Calculated properties

## Si(100)-(2×1), with one H on each dimer atom, etch step (*Si)2(*SiH)Si(NH2) + H2O(g) → (*Si)2Si(NH2)(OH) + *SiH2 (H2O breaking the Si-Si dimer bond), 1.18 nm² cell
r²SCAN+rVV10 results
zero-point correction to the activation barrier (from the adsorbed state): -0.04 eV
zero-point correction to the transition-state energy (relative to the separated reactants): 0.06 eV
zero-point correction to the adsorption energy before reaction: 0.1 eV
zero-point correction to the reaction energy (from the separated reactants to the product): 0.02 eV

## (101)-oriented α-cristobalite SiO2 with 4.9 single surface silanol groups per square nanometer, etch step (*O)2(*S)SiF + CH3F(g) → (*O)2SiF2 + *S(CH3) (CH3F breaking the Si-S back bond; S in place of one of the site's O neighbours), computational cell spanning 1.63 nm² in the surface plane
r²SCAN+rVV10 results
zero-point correction to the activation barrier (from the adsorbed state): -0.02 eV
zero-point correction to the transition-state energy (relative to the separated reactants): 0.01 eV
zero-point correction to the adsorption energy before reaction: 0.03 eV